DFT results

formula  symmetry  system  theory  result
B1 Ge1 Ta2  P6₃/mmc, hexagonal  -  N12  E_form -0.7 eV atom⁻¹
MgPb2Sn2Se5  Imm2  -  M06-SX  calculated minimum direct band gap 0.731 eV
SnSiO4  Cmmm  -3% biaxial strain in the (001) plane  SevenNet-l3i5 (machine-learned potential)  energy relative to the unstrained structure 19.20 meV/atom; average in-plane stress (σxx + σyy)/2 (tensile > 0) -9.779 GPa
YTiIr2Al  I-4m2  -  DFT (r2SCAN)  E_form -1.0 eV atom⁻¹
Ce3 Ga1 N1  Pm-3m, cubic  -  DFT (PBEsol)  E_form -0.8 eV atom⁻¹
Al2 O5 Zr1  Cmcm, orthorhombic  +0.5% biaxial strain parallel to (001)  evGW0@r²SCAN  calculated energy gap 7.4 eV
As1 B1 Si2  I-42d, tetragonal  +1% biaxial strain parallel to (100)  SOGGA  atomic volume 16 Å^3/atom
TiMn2  I4/mmm  -  DFT (PBEsol)  DOS within ~0.2 eV of EF 0.859 states/eV per atom; Fermi velocity averaged over the Fermi surface 2.821 10⁵ m/s
Pb1 Se3 Te2 Zn4  Cm, monoclinic  -  DFT (PBEsol)  K0 43 GPa
BaNiSn2Ge  I4mm  on the lattice of SrNiSn2Ge  DFT (PBEsol)  DOS within ~0.2 eV of EF 0.328 states/eV per atom; ħω_p (directional average) 4.089 eV; in-plane Drude plasma frequency 4.301 eV; Drude plasma energy ħω_p along the c axis 3.627 eV; directionally averaged resistivity–mean free path product 19.36 10⁻¹⁶ Ω m²; ρλ figure of merit for basal-plane transport 17.88 10⁻¹⁶ Ω m²
Ti3VCr2N6  C2/m  -  DFT (r2SCAN)  magnetic moment 0.5 μB per atom
Ag1 Au4 In3 Sr4  P1, triclinic  -  DFT (r2SCAN)  DOS within ~0.4 eV of EF 0.485 states/eV per atom; Hill shear modulus 15.53 GPa; VRH Young's modulus 42.34 GPa; max. Γ phonon freq. (computed cell) 143.4 1/cm; formation energy referenced to the C2/m phases of SrAuAg and SrAuIn 9.806 meV/atom; Poisson's ratio νH in the Hill approximation 0.363